DFT results

Task: estimate the rVV10 result for MoReTe₄ [#187].
Answer: net magnetic moment μ 0.08 μB/atom

Q: What does DFT-PBE give for VSeO₄ [#14] (ferromagnetic (010) sheets with alternating magnetization)?
A: The net magnetic moment μ is 0.00 μB/atom.

Q: What does DFT-PBEsol give for ScBiFe₂O₆ [#146] ((0001) biaxial strain, ε = +4.5%) (remark: doubtful: the run may have ended in a false, metastable or unconverged electronic or spin state)?
A: The net magnetic moment μ is 0.93 μB/atom.

Task: estimate the DFT-r2SCAN result for LiCaVO₄ [#63].
Answer: net magnetic moment μ 0.00 μB/atom

Q: What does DFT-r2SCAN give for MnFePtNi [#99]?
A: The net magnetic moment μ is 2.05 μB/atom.

Q: What does WC give for Li₂CoSe₂ [#115] (remark: not the ground state)?
A: The net magnetic moment μ is 0.53 μB/atom.

Q: What does DFT-r2SCAN give for TiNbO₄ [#119] (ε_[110] = -1.6%, uniaxial)?
A: The net magnetic moment μ is 0.13 μB/atom.

Q: What does DFT-r2SCAN give for Sr₂Cr₂SiO₇ [#4]?
A: The net magnetic moment μ is 0.00 μB/atom.